First-principles data

According to LAK on r²SCAN geometries, a Zn atom (bonded to 3 O at 1.86 to 2.01 Å) in amorphous indium gallium zinc oxide with an atomic ratio of In:Ga:Zn = 1:3:6 (defect-free, melt-quenched sample 1) (remark: such values missed their lab check; a learned potential made the glass) has a quadrupole coupling C_Q of ⁶⁷Zn of 46.0 MHz.
At the r²SCAN level, a Zn atom (bonded to 4 O; to 5 O without the defect; 2.42 Å from the defect) at an O vacancy holding two H (charge 0; as two H on metals; the missing O was bonded to 1 In, 2 Ga and 1 Zn; nearest metals Ga at 1.8 Å, Ga at 2.1 Å, In at 2.1 Å, Zn at 2.6 Å and Zn at 3.6 Å) in amorphous indium gallium zinc oxide with an atomic ratio of In:Ga:Zn = 1:2:1 (remark: such values missed their lab check; a learned potential made the glass) shows a quadrupole coupling C_Q of ⁶⁷Zn of 25.2 MHz and a field-gradient asymmetry η of 0.37.
According to HSE06 on r²SCAN geometries, a Zn atom (bonded to 4 O; 2.80 Å from the defect) at an O vacancy (charge 0; the missing O was bonded to 2 In and 1 Zn; nearest metals In at 2.1 Å, In at 2.2 Å, Zn at 2.5 Å, Zn at 2.8 Å and Zn at 3.6 Å) in amorphous InGaZnO4 of low density (4.75 g/cm³) (remark: such values missed their lab check; a learned potential made the glass) has a quadrupole coupling C_Q of ⁶⁷Zn of 31.4 MHz.
At the LAK on r²SCAN geometries level, a Zn atom (bonded to 4 O; 3.70 Å from the defect) at an O vacancy (charge 0; the missing O was bonded to 3 In and 1 Zn; nearest metals In at 1.2 Å, Zn at 2.1 Å, In at 2.3 Å, In at 3.1 Å and In at 3.2 Å) in amorphous indium-zinc oxide (1:2 In:Zn) (remark: such values missed their lab check; a learned potential made the glass; the structure isn't a minimum in HSE06) shows a quadrupole coupling C_Q of ⁶⁷Zn of 29.6 MHz.
According to r²SCAN, a Zn atom (bonded to 4 O; to 5 O without the defect; 3.77 Å from the defect) at an O vacancy (charge 0; the missing O was bonded to 1 In, 1 Ga and 1 Zn; nearest metals Zn at 1.5 Å, Ga at 1.7 Å, In at 2.7 Å, Zn at 3.2 Å and Zn at 3.4 Å) in amorphous indium gallium zinc oxide with an atomic ratio of In:Ga:Zn = 5:1:6 (remark: such values missed their lab check; a learned potential made the glass; it may ionize in a larger cell) has a quadrupole coupling C_Q of ⁶⁷Zn of 15.6 MHz and a field-gradient asymmetry η of 0.66.
According to LAK on r²SCAN geometries, a Zn atom (bonded to 5 O; 3.14 Å from the defect) at an O vacancy (charge 0; the missing O was bonded to 3 Ga; nearest metals Ga at 1.5 Å, Ga at 1.7 Å, Ga at 2.7 Å, Zn at 3.1 Å and Zn at 3.2 Å) in amorphous gallium-zinc oxide (1:1 Ga:Zn) (remark: such values missed their lab check; a learned potential made the glass) has a quadrupole coupling C_Q of ⁶⁷Zn of 12.9 MHz.
At the r²SCAN level, a Zn atom (bonded to 4 O; 3.57 Å from the defect) at an O vacancy holding one H (charge -1; as H on metal; the missing O was bonded to 2 Ga and 1 Zn; nearest metals Ga at 1.7 Å, Zn at 1.8 Å, Ga at 2.5 Å, Zn at 3.1 Å and Zn at 3.3 Å) in amorphous gallium-zinc oxide (1:5 Ga:Zn) (remark: such values missed their lab check; a learned potential made the glass; metals trap two of the electrons, and in HSE06 such forms are almost never as stable as charge +1) shows a quadrupole coupling C_Q of ⁶⁷Zn of 26.0 MHz and a field-gradient asymmetry η of 0.30.
According to LAK on r²SCAN geometries, a Zn atom (bonded to 4 O; 3.26 Å from the defect) at an O vacancy (charge +2; the missing O was bonded to 2 In and 2 Zn; nearest metals In at 2.0 Å, Zn at 2.4 Å, In at 2.5 Å, Zn at 3.2 Å and Zn at 3.3 Å) in amorphous indium gallium zinc oxide with an atomic ratio of In:Ga:Zn = 1:1:2 (remark: such values missed their lab check; a learned potential made the glass; includes a lasting rearrangement of the glass) has a quadrupole coupling C_Q of ⁶⁷Zn of -26.7 MHz.
At the LAK on r²SCAN geometries level, a Zn atom (bonded to 5 O; 3.05 Å from the defect) at interstitial H (charge -1; as H on metal; nearest metals Zn at 1.6 Å, Zn at 1.9 Å, Zn at 2.8 Å, Zn at 3.0 Å and In at 3.1 Å) in amorphous indium gallium zinc oxide with an atomic ratio of In:Ga:Zn = 2:1:3 (remark: such values missed their lab check; a learned potential made the glass; the structure isn't a minimum in HSE06; usually not the lowest form at this charge; the sign means little, as η is near 1) shows a quadrupole coupling C_Q of ⁶⁷Zn of 34.1 MHz.
According to HSE06 on r²SCAN geometries, a Zn atom (bonded to 5 O; 2.41 Å from the defect) at interstitial H (charge -1; as a hydroxyl; nearest metals Zn at 2.4 Å, Zn at 2.5 Å, Zn at 2.6 Å, Zn at 2.8 Å and Ga at 2.8 Å) in amorphous gallium-zinc oxide (2:1 Ga:Zn) (remark: such values missed their lab check; a learned potential made the glass; metals trap two of the electrons, and in HSE06 such forms are almost never as stable as charge +1; includes a lasting rearrangement of the glass) has a quadrupole coupling C_Q of ⁶⁷Zn of 18.9 MHz.
At the r²SCAN level, a Zn atom (bonded to 4 O; 2.66 Å from the defect) at interstitial H (charge +1; as a hydroxyl; nearest metals Zn at 2.4 Å, Zn at 2.5 Å, Zn at 2.5 Å, Zn at 2.6 Å and Zn at 2.7 Å) in amorphous indium-zinc oxide (1:5 In:Zn) (remark: such values missed their lab check; a learned potential made the glass; includes a lasting rearrangement of the glass) shows a quadrupole coupling C_Q of ⁶⁷Zn of 28.0 MHz and a field-gradient asymmetry η of 0.35.
At the r²SCAN level, a Zn atom (bonded to 4 O; 3.98 Å from the defect) at an O vacancy (charge 0; the missing O was bonded to 2 In and 2 Zn; nearest metals Zn at 1.6 Å, In at 2.0 Å, Zn at 2.1 Å, In at 2.3 Å and Zn at 3.4 Å) in amorphous indium-zinc oxide (1:1 In:Zn) (remark: such values missed their lab check; a learned potential made the glass; it may ionize in a larger cell) shows a quadrupole coupling C_Q of ⁶⁷Zn of -24.1 MHz and a field-gradient asymmetry η of 0.76.